## indium gallium zinc oxide in P2/m, complex of lithium incorporated on the zinc sublattice and nitrogen incorporated on the oxygen sublattice, cations ordered, O site, first shell of 2 Ga + 2 Zn with mean distance 2.03 Å, m$_{tot}$ = 2 μB at q = +2 and 1 μB at q = +1, metastable (not lowest-energy) state at q = +2
HISS results
remark: one charge is never the lowest (negative U); such barriers missed their lab check, and real ones can be far lower
classical capture barrier from the configuration-coordinate curves (electron capture at charge +2): 0.14 eV
Marcus capture barrier (electron capture at charge +2): 0.14 eV
classical capture barrier from the configuration-coordinate curves (hole capture at charge +1): 0.00 eV
Marcus capture barrier (hole capture at charge +1): 0.01 eV

## 4H-carborundum, complex of boron incorporated on the carbon sublattice and a missing carbon atom, both on k sites of C, spin moment 1 μB in charge state 0 and 0 μB in charge state -1
DFT (r2SCAN) results
remark: from an extrapolated curve; such barriers missed their lab check, and real ones can be far lower
classical capture barrier from the configuration-coordinate curves (hole capture at charge -1): 0.81 eV

## monoclinic hafnium dioxide in P2$_1$/c, interstitial tungsten atom, total magnetic moment 1 μB for q = -1 and 0 μB for q = -2
HISS results
remark: the carrier changes its orbital on the way; such barriers missed their lab check, and real ones can be far lower
classical capture barrier from the configuration-coordinate curves (electron capture at charge -1): 0.05 eV
Marcus capture barrier (electron capture at charge -1): 0.02 eV

## monoclinic zirconium oxide in P2$_1$/c, arsenic incorporated on the oxygen sublattice, O site, CN = 3 (Zr), d$_{avg}$ = 2.09 Å, M = 0 μB (q = +1), 1 μB (q = 0), metastable at q = +1
hybrid DFT (HSE06) results
remark: it has rearranged away from the named sites; one charge is never the lowest (negative U); the carrier changes its orbital on the way; from an extrapolated curve; such barriers missed their lab check, and real ones can be far lower
classical capture barrier from the configuration-coordinate curves (electron capture at charge +1): 0.00 eV

## aluminium nitride, technetium incorporated on the aluminum sublattice, total magnetic moment 5 μB for q = -1 and 4 μB for q = -2
hybrid DFT (HSE06) results
remark: such barriers missed their lab check, and real ones can be far lower
classical capture barrier from the configuration-coordinate curves (electron capture at charge -1): 0.02 eV
Marcus capture barrier (electron capture at charge -1): 0.03 eV

## β-Ga2O3 in C2/m, C on O's site next to interstitial H, on the O site with 3 Ga neighbours at a mean 1.91 Å, net spin 0 μB at charge +3 and 1 μB at charge +2, in a metastable form at charge +3
DD-r2SCAN results
remark: it has rearranged away from the named sites; one charge is never the lowest (negative U); from an extrapolated curve; such barriers missed their lab check, and real ones can be far lower
classical capture barrier from the configuration-coordinate curves (electron capture at charge +3): 0.46 eV

## alpha-quartz silicon dioxide, complex of boron incorporated on the silicon sublattice and germanium incorporated on the silicon sublattice, net spin moment: 1 μB for charge -2, 0 μB for charge -3, metastable defect configuration for charge -2
DFT (r2SCAN) results
remark: it has rearranged away from the named sites; one charge is never the lowest (negative U); the pair isn't bound at some charges; an unsure charge correction; such barriers missed their lab check, and real ones can be far lower
classical capture barrier from the configuration-coordinate curves (electron capture at charge -2): 0.12 eV
Marcus capture barrier (electron capture at charge -2): 0.17 eV
Marcus capture barrier (hole capture at charge -3): 1.70 eV

## gallium(III) nitride, complex of beryllium incorporated on the gallium sublattice and a missing gallium atom, total magnetic moment 2 μB for q = -2 and 1 μB for q = -3
HISS results
remark: the pair isn't bound at some charges; such barriers missed their lab check, and real ones can be far lower
classical capture barrier from the configuration-coordinate curves (electron capture at charge -2): 0.17 eV
Marcus capture barrier (electron capture at charge -2): 0.19 eV
Marcus capture barrier (hole capture at charge -3): 1.22 eV

## elemental silicon, complex of nitrogen on a lattice site and an interstitial nickel atom, total magnetic moment 1 μB for q = 0 and 0 μB for q = -1
hybrid DFT (HSE06) results
remark: such barriers missed their lab check, and real ones can be far lower
classical capture barrier from the configuration-coordinate curves (electron capture at charge 0): 0.59 eV
Marcus capture barrier (electron capture at charge 0): 0.50 eV
Marcus capture barrier (hole capture at charge -1): 0.25 eV

## alpha-Al2O3 in R-3c, As on O's site, net spin 0 μB at charge +5 and 1 μB at charge +4
DFT (r2SCAN) results
remark: it has rearranged away from the named sites; an unsure charge correction; such barriers missed their lab check, and real ones can be far lower
classical capture barrier from the configuration-coordinate curves (hole capture at charge +4): 0.01 eV
Marcus capture barrier (hole capture at charge +4): 0.01 eV

## disilicon dinitride oxide in Cmc2$_1$, vanadium incorporated on the silicon sublattice, total magnetic moment 2 μB for q = -1 and 3 μB for q = -2
HISS results
remark: such barriers missed their lab check, and real ones can be far lower
classical capture barrier from the configuration-coordinate curves (electron capture at charge -1): 0.03 eV
Marcus capture barrier (electron capture at charge -1): 0.03 eV

## rutile stannic oxide in P4$_2$/mnm, missing tin atom, net spin moment: 1 μB for charge -1, 2 μB for charge -2, metastable defect configuration for charge -1
DD-r2SCAN results
remark: may be a broken-symmetry spin state; one charge is never the lowest (negative U); the carrier changes its orbital on the way; from an extrapolated curve; such barriers missed their lab check, and real ones can be far lower
classical capture barrier from the configuration-coordinate curves (electron capture at charge -1): 0.02 eV
classical capture barrier from the configuration-coordinate curves (hole capture at charge -2): 0.28 eV

## cubic yttrium(III) oxide, interstitial hydrogen atom, net spin moment: 1 μB for charge 0, 0 μB for charge -1, metastable defect configuration for charge 0
DD-r2SCAN results
remark: one charge is never the lowest (negative U); such barriers missed their lab check, and real ones can be far lower
classical capture barrier from the configuration-coordinate curves (electron capture at charge 0): 1.10 eV
Marcus capture barrier (electron capture at charge 0): 1.30 eV

## zinc(II) oxide, selenium incorporated on the oxygen sublattice, total magnetic moment 0 μB for q = +2 and 1 μB for q = +1
DD-r2SCAN results
remark: one vibration describes it poorly; from an extrapolated curve; such barriers missed their lab check, and real ones can be far lower
classical capture barrier from the configuration-coordinate curves (electron capture at charge +2): 0.01 eV
Marcus capture barrier (electron capture at charge +2): 0.07 eV
Marcus capture barrier (hole capture at charge +1): 0.26 eV

## hafnium zirconate in Pc, aluminum incorporated on the hafnium sublattice, total magnetic moment 1 μB for q = 0 and 0 μB for q = -1
DFT (r2SCAN) results
remark: the same atoms are lower as another defect; the host also self-traps holes; from an extrapolated curve; such barriers missed their lab check, and real ones can be far lower
classical capture barrier from the configuration-coordinate curves (hole capture at charge -1): 0.09 eV
Marcus capture barrier (hole capture at charge -1): 0.12 eV

## cubic BAs in F-43m, Ge on B's site, net spin 0 μB at charge +1 and 1 μB at charge 0
hybrid DFT (HSE06) results
remark: such barriers missed their lab check, and real ones can be far lower
classical capture barrier from the configuration-coordinate curves (electron capture at charge +1): 0.00 eV
Marcus capture barrier (electron capture at charge +1): 0.00 eV

## diamond-cubic Ge in Fd-3m, Al on Ge's site next to N on Ge's site, net spin 0 μB at charge 0 and 1 μB at charge -1
HISS results
remark: one charge is never the lowest (negative U); the carrier changes its orbital on the way; such barriers missed their lab check, and real ones can be far lower
classical capture barrier from the configuration-coordinate curves (hole capture at charge -1): 0.01 eV

## gallium(III) phosphide, rhodium incorporated on the gallium sublattice, total magnetic moment 0 μB for q = +2 and 1 μB for q = +1
DD-r2SCAN results
remark: such barriers missed their lab check, and real ones can be far lower
classical capture barrier from the configuration-coordinate curves (hole capture at charge +1): 0.00 eV
Marcus capture barrier (hole capture at charge +1): 0.00 eV

## hexagonal La2O3 in P-3m1, Sn on La's site, net spin 1 μB at charge 0 and 0 μB at charge -1
DFT (r2SCAN) results
remark: one charge is never the lowest (negative U); the host also self-traps holes; from an extrapolated curve; such barriers missed their lab check, and real ones can be far lower
classical capture barrier from the configuration-coordinate curves (hole capture at charge -1): 0.25 eV

## anatase titania, nitrogen incorporated on the oxygen sublattice, net spin moment: 1 μB for charge +2, 0 μB for charge +1, metastable defect configuration for charge +2
DD-r2SCAN results
remark: one charge is never the lowest (negative U); such barriers missed their lab check, and real ones can be far lower
classical capture barrier from the configuration-coordinate curves (electron capture at charge +2): 0.00 eV
Marcus capture barrier (electron capture at charge +2): 0.00 eV

## bixbyite indium sesquioxide, bromine incorporated on the oxygen sublattice, total magnetic moment 0 μB for q = +3 and 1 μB for q = +2
hybrid DFT (HSE06) results
remark: from an extrapolated curve; such barriers missed their lab check, and real ones can be far lower
classical capture barrier from the configuration-coordinate curves (electron capture at charge +3): 0.01 eV
Marcus capture barrier (electron capture at charge +3): 0.02 eV

## gallium(III) arsenide, gold incorporated on the gallium sublattice, total magnetic moment 1 μB for q = -1 and 0 μB for q = -2
DFT (r2SCAN) results
remark: from an extrapolated curve; such barriers missed their lab check, and real ones can be far lower
classical capture barrier from the configuration-coordinate curves (hole capture at charge -2): 0.77 eV

## cuprite (dicopper oxide), nitrogen incorporated on the oxygen sublattice, total magnetic moment 2 μB for q = +1 and 1 μB for q = 0
HISS results
remark: such barriers missed their lab check, and real ones can be far lower
classical capture barrier from the configuration-coordinate curves (hole capture at charge 0): 0.01 eV
Marcus capture barrier (hole capture at charge 0): 0.01 eV

## MgO in Fm-3m, B on Mg's site, net spin 1 μB at charge 0 and 0 μB at charge -1
HISS results
remark: a lower electronic state was found; one vibration describes it poorly; such barriers missed their lab check, and real ones can be far lower
classical capture barrier from the configuration-coordinate curves (electron capture at charge 0): 0.62 eV
Marcus capture barrier (electron capture at charge 0): 0.31 eV